Calculated properties

Task: estimate the r2SCAN result for a Ni substitutional in silicon (charge state -1, 1 unpaired electron) (remark: rough, as its electronic state depends on the k-points; sensitive to a small gap between the defect's levels).
Answer: Ni–Si bond-stretching force constant (2 nearest Si neighbours) 7.8 eV/Å² and k_stretch(Ni–Si) for the 3rd–4th nearest Si 6.6 eV/Å²